Compound; Case; Method; Remark; Mixing enthalpy ΔH_mix with respect to WMoTe4 and WMoSe4 in the same 2D structure [meV/atom]
ordered W0.5Mo0.5Te1.75Se0.25; two-dimensional (2D) nanosheet; PET-OMat-S (machine-learned potential); -; -8.060
ordered W0.5Mo0.5TeSe; two-dimensional (2D) nanosheet; vdW-DF-cx; doubtful: it includes the strain energy of another functional's geometry; 10.73